* polar orthorhombic HfO2 (space group Pca2_1), defect pair of tantalum substituting for hafnium and yttrium substituting for hafnium, charge -1, spin 1/2, about C1 symmetry, nucleus: Hf with 7 O at 2.03 to 2.24 Å, 3.39 Å from the atom with the most spin: PBEsol on HSE06 geometries (remark: the electron may be partly the host's own) Voronoi spin population of the atom 0.013 electrons
* 4H-SiC (space group P6_3mc), defect pair of arsenic substituting for silicon and vanadium substituting for silicon, 4H polytype, charge 0, spin 1, on the hexagonal site of Si and the quasi-cubic site of Si, about Cs symmetry, nucleus: V with 4 C at 2.01 to 2.07 Å, part of the defect and with the most spin: PBEsol on HSE06 geometries Voronoi spin population of the atom 1.690 electrons